r2SCAN predicts that Sc3NiZn2 in P4/mmm has a Tc assuming an effective Coulomb repulsion μ* of 0.10 of 1.2 K and a Tc assuming an effective Coulomb repulsion μ* of 0.16 of 0.31 K.
r2SCAN gives LuPtIn in #189 a Tc assuming an effective Coulomb repulsion μ* of 0.10 of 1.4 K and a Tc assuming an effective Coulomb repulsion μ* of 0.16 of 0.43 K.
PBEsol + SOC gives ζ-Fe2N-type ditungsten carbide a Tc assuming an effective Coulomb repulsion μ* of 0.10 of 7.4 K and a Tc assuming an effective Coulomb repulsion μ* of 0.16 of 4.1 K.
r2SCAN gives Pd5InSe in #123 a Tc assuming an effective Coulomb repulsion μ* of 0.10 of 0.19 K and a Tc assuming an effective Coulomb repulsion μ* of 0.16 of 0.00 K.